Computed values

IrTi<sub>4</sub>Zr (C2/m) by HSE06 -> mean density of states in a window of roughly ±0.2 eV centred on E<sub>F</sub> 0.534 states/eV per atom
R-niobia, +1.2% uniaxial strain along [001] by HSE06 -> calculated band gap 3.92 eV; vs lab value: unstrained Nb2O5 (phase not stated): band gap 3.4 eV (approximate)
Ag<sub>8</sub>Ti (I4/mmm) by r2SCAN-L -> net magnetic moment μ 0.20 μ_B/atom
CuBSi<sub>4</sub>N<sub>4</sub> (P-43m) by PET-MAD-S 1.6+D3(BJ) (machine-learned potential) (remark: without LO-TO splitting) -> top zone-centre optical mode 1349 cm-1
Ni<sub>2</sub>CoRu<sub>5</sub> (I4/mmm), at 16 GPa by r2SCAN -> mean density of states in a window of roughly ±0.2 eV centred on E<sub>F</sub> 0.971 states/eV per atom, spin polarisation near the Fermi level 4.36 %, maximum spin magnetic moment on a single atom 1.585 Bohr magnetons
Y2SeO6 (I-42m), -3% biaxial strain in the (110) plane, other dimensions held by r2SCAN -> total energy per atom referenced to zero strain 27.92 meV/atom, ⟨σ<sub>∥</sub>⟩ (tension positive) -11.31 GPa
Sn3Ti3CoSeS (P-6) by PBEsol -> calculated band gap 0.00 eV
Mn6S3SeTe2 (Cm) by LDA -> mean density of states in a window of roughly ±0.4 eV centred on E<sub>F</sub> 0.781 states/eV per atom, spin polarisation near the Fermi level -53.58 %, maximum spin magnetic moment on a single atom 4.466 Bohr magnetons
RhZrLiSi (F-43m) by HSE06 -> lowest Γ-point phonon frequency excluding acoustic modes (imaginary reported as negative) 213.5 cm-1
Nb<sub>2</sub>FeS<sub>6</sub> (Cm), +1.6% uniaxial strain along [010], other dimensions held by MS0 (remark: doubtful) -> hole effective mass (harmonic mean over directions) 2.007 m_e
GaHf<sub>2</sub>C (R3m) by HSE06 -> lowest Γ-point phonon frequency excluding acoustic modes (imaginary reported as negative) 100.2 cm-1
2H-tantalum(IV) sulfide, +1% biaxial strain in the (0001) plane, other dimensions held by r2SCAN+D3(BJ) -> nearest-neighbor distance averaged over all atoms 2.475 Å, distance from sulfur to the closest atom in its first coordination shell 2.475 Å, d<sub>max</sub> from S to its first coordination shell 2.475 Å
copper(I) tetracyanoborate (CuBC<sub>4</sub>N<sub>4</sub>) (P-43m), -2% biaxial strain in the (110) plane by r2SCAN -> total energy per atom referenced to zero strain 1.862 meV/atom, ⟨σ<sub>∥</sub>⟩ (tension positive) -0.840 GPa
InSc<sub>6</sub>YN<sub>8</sub> (C2/m) by r2SCAN -> cell volume per atom 12.1 A^3/atom
Ni<sub>2</sub>PdPt (R-3m), spins ferromagnetic by PBEsol -> formation energy per atom 0.08 eV/atom
ZrSnS4 (Imm2) by HSE06 -> calculated E<sub>g</sub> (direct) 1.739 eV
Ge<sub>5</sub>Si<sub>2</sub> (R3m), at 3 GPa by r2SCAN -> electron effective mass m* 0.25 m_e
ZrCo6P4 (P-6m2), +2.4% biaxial strain in the (10-10) plane, other dimensions held by MS0 -> mean density of states in a window of roughly ±0.4 eV centred on E<sub>F</sub> 0.699 states/eV per atom
Ga<sub>6</sub>PAs<sub>5</sub> (R3) by GFN1-xTB (tight binding) -> elastic stiffness c44 23.59 GPa, Poisson's ratio from the Hill-averaged bulk and shear moduli 0.274, empirically predicted hardness H<sub>V</sub> 4.589 GPa, longitudinal wave speed c<sub>L</sub> in a polycrystal 4.506 km s⁻¹, polycrystalline transverse sound velocity 2.515 km s⁻¹, θ<sub>D</sub> from the mean sound velocity 290.1 K
Al<sub>7</sub>N<sub>2</sub>P<sub>2</sub>As<sub>3</sub> (Cm), on the lattice of Ga7N2P2As3 by r2SCAN (remark: doubtful) -> electron effective mass m* 0.42 m_e
PtBaSi (P2<sub>1</sub>3) by LAK -> mean density of states in a window of roughly ±0.4 eV centred on E<sub>F</sub> 0.266 states/eV per atom
Nb<sub>2</sub>C<sub>3</sub> (Cmcm), on the lattice of Nb2B3 by PBEsol+DMFT -> long-time d-shell moment in the paramagnet (maximum over sites) 0.069 Bohr magnetons, maximum equal-time d-shell moment 1.653 Bohr magnetons, ratio of the quasiparticle effective mass to the band mass 1.051
Rh<sub>3</sub>V<sub>2</sub> (Immm) by PET-MAD-S 1.6 (machine-learned potential) -> arithmetic mean of the Voigt and Reuss shear moduli 62.84 GPa, Hill Young's modulus E<sub>H</sub> 171.4 GPa, Poisson's ratio from the Hill-averaged bulk and shear moduli 0.364, longitudinal wave speed c<sub>L</sub> in a polycrystal 5.422 km s⁻¹, polycrystalline transverse sound velocity 2.509 km s⁻¹, θ<sub>D</sub> from the mean sound velocity 352.0 K
PdPtHf<sub>4</sub> (P4/mmm) by HSE06 -> mean density of states in a window of roughly ±0.2 eV centred on E<sub>F</sub> 0.439 states/eV per atom